Mg2InSbO6 (space group R3) by DFT (PBEsol) → stiffness matrix element C33 250.3 GPa, stiffness matrix element C44 79.90 GPa, isotropic Poisson ratio (VRH) 0.282, polycrystalline longitudinal sound velocity 6.894 km/s, speed of sound (shear waves, polycrystal) 3.800 km/s, Debye temperature ΘD from the average sound velocity 562.4 K
Sc4SeS2 (space group R-3m) by r²SCAN+rVV10 → stiffness matrix element C33 153.1 GPa, stiffness matrix element C44 46.38 GPa, isotropic Poisson ratio (VRH) 0.276
MgAt2 (space group P-3m1) by HSE06+D3 → stiffness matrix element C33 12.92 GPa, stiffness matrix element C44 2.62 GPa, isotropic Poisson ratio (VRH) 0.269
V5Cu (space group P4/mmm) by DFT (PBEsol) → stiffness matrix element C33 268.2 GPa, stiffness matrix element C44 23.10 GPa, isotropic Poisson ratio (VRH) 0.402, polycrystalline longitudinal sound velocity 5.965 km/s, speed of sound (shear waves, polycrystal) 2.417 km/s, Debye temperature ΘD from the average sound velocity 348.7 K
Na2PdI6 (space group R-3) by rev-vdW-DF2 → stiffness matrix element C33 19.89 GPa, stiffness matrix element C44 8.65 GPa, isotropic Poisson ratio (VRH) 0.302, harmonic average of the effective mass of holes over crystal directions 0.523 m_e
Sr4ZnCdGe4O2S12 (space group P-4) by hybrid DFT (HSE06) → stiffness matrix element C33 79.49 GPa, stiffness matrix element C44 16.34 GPa, isotropic Poisson ratio (VRH) 0.298, polycrystalline longitudinal sound velocity 4.490 km/s, speed of sound (shear waves, polycrystal) 2.410 km/s, Debye temperature ΘD from the average sound velocity 278.4 K
Ga4In3N7 (space group R3m) by DFT (r2SCAN) → stiffness matrix element C33 347.6 GPa, stiffness matrix element C44 61.98 GPa, isotropic Poisson ratio (VRH) 0.299, calculated Vickers hardness (empirical relation) 11.52 GPa, polycrystalline longitudinal sound velocity 6.394 km/s, speed of sound (shear waves, polycrystal) 3.423 km/s
Nb2TiSiC4 (space group P3m1) by DFT (PBEsol) → stiffness matrix element C33 187.2 GPa, stiffness matrix element C44 58.88 GPa, isotropic Poisson ratio (VRH) 0.381, polycrystalline longitudinal sound velocity 7.073 km/s, speed of sound (shear waves, polycrystal) 3.106 km/s, Debye temperature ΘD from the average sound velocity 447.6 K
MgZn5Se2Te4 (space group P3m1) by DFT (PBEsol) → stiffness matrix element C33 100.9 GPa, stiffness matrix element C44 15.61 GPa, isotropic Poisson ratio (VRH) 0.321, polycrystalline longitudinal sound velocity 3.858 km/s, speed of sound (shear waves, polycrystal) 1.981 km/s, Debye temperature ΘD from the average sound velocity 220.8 K
dicalcium germanate (Ca2GeO4) (space group I4/mmm), pressurized to 16 GPa by hybrid DFT (HSE06) → stiffness matrix element C33 419.1 GPa, stiffness matrix element C44 103.5 GPa, isotropic Poisson ratio (VRH) 0.278, polycrystalline longitudinal sound velocity 8.887 km/s, speed of sound (shear waves, polycrystal) 4.928 km/s, Debye temperature ΘD from the average sound velocity 741.5 K
Hf2TaVCr8 (space group P-4m2) by DFT (r2SCAN) → stiffness matrix element C33 325.5 GPa, stiffness matrix element C44 92.27 GPa, isotropic Poisson ratio (VRH) 0.334, polycrystalline longitudinal sound velocity 5.791 km/s, speed of sound (shear waves, polycrystal) 2.890 km/s, Debye temperature ΘD from the average sound velocity 402.5 K
Cs2Ca2PAs (space group P4mm) by DFT (r2SCAN) → stiffness matrix element C33 34.89 GPa, stiffness matrix element C44 7.18 GPa, isotropic Poisson ratio (VRH) 0.274, polycrystalline longitudinal sound velocity 3.368 km/s, speed of sound (shear waves, polycrystal) 1.879 km/s, Debye temperature ΘD from the average sound velocity 188.4 K
Ba3La6CoNi2 (space group P-31m) by DFT (PBEsol) → stiffness matrix element C33 29.55 GPa, stiffness matrix element C44 10.18 GPa, isotropic Poisson ratio (VRH) 0.329, polycrystalline longitudinal sound velocity 2.399 km/s, speed of sound (shear waves, polycrystal) 1.211 km/s, Debye temperature ΘD from the average sound velocity 123.4 K
Pt5PbGe (space group P4/mmm) by DFT-LDA → stiffness matrix element C33 300.6 GPa, stiffness matrix element C44 67.23 GPa, isotropic Poisson ratio (VRH) 0.364, polycrystalline longitudinal sound velocity 4.144 km/s, speed of sound (shear waves, polycrystal) 1.919 km/s, Debye temperature ΘD from the average sound velocity 253.2 K
InGaPSb (space group P3m1) by DFT (r2SCAN) → stiffness matrix element C33 134.2 GPa, stiffness matrix element C44 26.35 GPa, isotropic Poisson ratio (VRH) 0.262, calculated Vickers hardness (empirical relation) 5.165 GPa, polycrystalline longitudinal sound velocity 4.543 km/s, speed of sound (shear waves, polycrystal) 2.580 km/s
TaNb6 (space group I4/mmm) by DFT (r2SCAN) → stiffness matrix element C33 257.2 GPa, stiffness matrix element C44 18.07 GPa, isotropic Poisson ratio (VRH) 0.418, polycrystalline longitudinal sound velocity 4.757 km/s, speed of sound (shear waves, polycrystal) 1.785 km/s, Debye temperature ΘD from the average sound velocity 230.0 K
PdCuSn4 (space group P4/mmm) by DFT (r2SCAN) → stiffness matrix element C33 119.6 GPa, stiffness matrix element C44 13.66 GPa, isotropic Poisson ratio (VRH) 0.403, polycrystalline longitudinal sound velocity 3.612 km/s, speed of sound (shear waves, polycrystal) 1.456 km/s, Debye temperature ΘD from the average sound velocity 174.1 K
Mg7Ga (space group P-6m2) by DFT (r2SCAN) → stiffness matrix element C33 65.13 GPa, stiffness matrix element C44 20.29 GPa, isotropic Poisson ratio (VRH) 0.324, polycrystalline longitudinal sound velocity 5.321 km/s, speed of sound (shear waves, polycrystal) 2.718 km/s, Debye temperature ΘD from the average sound velocity 327.1 K
Ni2CuGa (space group P4/mmm), on the lattice of Ni2CuSn by DFT (r2SCAN) → stiffness matrix element C33 120.9 GPa, stiffness matrix element C44 65.28 GPa, maximum spin magnetic moment on a single atom 0.000 μ_B, isotropic Poisson ratio (VRH) 0.273, polycrystalline longitudinal sound velocity 4.384 km/s, speed of sound (shear waves, polycrystal) 2.450 km/s
Cd5OSe4 (space group I-4m2) by DFT (PBEsol) → stiffness matrix element C33 59.39 GPa, stiffness matrix element C44 17.58 GPa, isotropic Poisson ratio (VRH) 0.389, polycrystalline longitudinal sound velocity 3.622 km/s, speed of sound (shear waves, polycrystal) 1.544 km/s, Debye temperature ΘD from the average sound velocity 177.2 K
CsPdO6Br (space group P312) by DFT (PBEsol) → stiffness matrix element C33 64.69 GPa, stiffness matrix element C44 12.46 GPa, isotropic Poisson ratio (VRH) 0.308, polycrystalline longitudinal sound velocity 4.405 km/s, speed of sound (shear waves, polycrystal) 2.322 km/s, Debye temperature ΘD from the average sound velocity 304.9 K
Ba2AsBr (space group R-3m) by DFT (PBEsol) → stiffness matrix element C33 35.83 GPa, stiffness matrix element C44 18.59 GPa, isotropic Poisson ratio (VRH) 0.263, polycrystalline longitudinal sound velocity 3.199 km/s, speed of sound (shear waves, polycrystal) 1.815 km/s, Debye temperature ΘD from the average sound velocity 180.0 K
CsKZn2P2 (space group P-3m1), using the CsKZn2As2 cell parameters by DFT (r2SCAN) → stiffness matrix element C33 46.02 GPa, stiffness matrix element C44 15.76 GPa, isotropic Poisson ratio (VRH) 0.156, polycrystalline longitudinal sound velocity 4.061 km/s, speed of sound (shear waves, polycrystal) 2.594 km/s, Debye temperature ΘD from the average sound velocity 278.2 K
ScNbInC (space group P-3m1) by DFT (PBEsol) → stiffness matrix element C33 221.2 GPa, stiffness matrix element C44 75.34 GPa, isotropic Poisson ratio (VRH) 0.234, polycrystalline longitudinal sound velocity 5.898 km/s, speed of sound (shear waves, polycrystal) 3.477 km/s, Debye temperature ΘD from the average sound velocity 449.4 K
Nb2V2C3N (space group R-3m) by hybrid DFT (HSE06) → stiffness matrix element C33 583.7 GPa, stiffness matrix element C44 188.8 GPa, isotropic Poisson ratio (VRH) 0.254, polycrystalline longitudinal sound velocity 9.073 km/s, speed of sound (shear waves, polycrystal) 5.208 km/s, Debye temperature ΘD from the average sound velocity 805.4 K
CaNiBr6 (space group R-3) by hybrid DFT (HSE06) → stiffness matrix element C33 45.21 GPa, stiffness matrix element C44 14.32 GPa, isotropic Poisson ratio (VRH) 0.300, speed of sound (shear waves, polycrystal) 1.580 km/s, Debye temperature ΘD from the average sound velocity 172.5 K
Sn2PtSe6 (space group P-3m1), using the Sn2PtS6 cell parameters by BEEF-vdW → stiffness matrix element C33 31.02 GPa, stiffness matrix element C44 6.59 GPa, isotropic Poisson ratio (VRH) 0.302
FrKNaBi (space group P-3m1), on the lattice of FrKNaSb by hybrid DFT (HSE06) → stiffness matrix element C33 8.96 GPa, stiffness matrix element C44 7.07 GPa, isotropic Poisson ratio (VRH) 0.229, polycrystalline longitudinal sound velocity 2.077 km/s, speed of sound (shear waves, polycrystal) 1.232 km/s, Debye temperature ΘD from the average sound velocity 114.7 K
CuTaF6 (space group P42/mcm) by hybrid DFT (HSE06) → stiffness matrix element C33 52.20 GPa, stiffness matrix element C44 2.64 GPa, isotropic Poisson ratio (VRH) 0.421, polycrystalline longitudinal sound velocity 2.779 km/s, speed of sound (shear waves, polycrystal) 1.026 km/s, Debye temperature ΘD from the average sound velocity 145.3 K
Ta2Pd2AlIn (space group P-4m2) by hybrid DFT (HSE06) → stiffness matrix element C33 238.1 GPa, stiffness matrix element C44 85.29 GPa, isotropic Poisson ratio (VRH) 0.305, polycrystalline longitudinal sound velocity 4.970 km/s, speed of sound (shear waves, polycrystal) 2.632 km/s, Debye temperature ΘD from the average sound velocity 329.2 K
TaW6Ru (space group P4/mmm) by DFT (PBEsol) → stiffness matrix element C33 470.3 GPa, stiffness matrix element C44 133.7 GPa, isotropic Poisson ratio (VRH) 0.315, polycrystalline longitudinal sound velocity 5.104 km/s, speed of sound (shear waves, polycrystal) 2.653 km/s, Debye temperature ΘD from the average sound velocity 353.4 K
Hf2AlO (space group P63/mmc) by WC → stiffness matrix element C33 235.8 GPa, stiffness matrix element C44 104.0 GPa, isotropic Poisson ratio (VRH) 0.264, polycrystalline longitudinal sound velocity 5.048 km/s, speed of sound (shear waves, polycrystal) 2.857 km/s, Debye temperature ΘD from the average sound velocity 381.4 K